Simulation summary

[r²SCAN+rVV10] As(Ga)3 dangling-bond defect near the GaAs(110)/HfO2 interface, 1.3 Å into the GaAs from interface 1, the upper (110) face of GaAs against HfO2, total charge 0, reaction: As• + HF → As-F + H (remark: one path at one site in one model; the released atom ends up bonded, not free; an end point may not be fully relaxed; may include a change elsewhere in the stack; more than one step, with one saddle converged; not checked against measurements): energy of the transition state relative to the neutral passivated site alone and a free H atom = -0.29 eV